First-principles data

formula & method & remark & reaction enthalpy at 298 K [kJ/mol] \\
\hline
gas-phase ligand-exchange reaction ZnCl$_2$ + Al(C$_2$H$_5$)$_3$ → Zn(C$_2$H$_5$)Cl + Al(C$_2$H$_5$)$_2$Cl & CCSD(T)//ωB97X-D3(BJ) & not checked against measurements & -53.6 \\
gas-phase reaction Al(CH2CHCH2)(C2H5)2 → Al(C2H5)2 + CH2CHCH2 & optB88-vdW//PBE0-D3(BJ) & not checked against measurements & 268.4 \\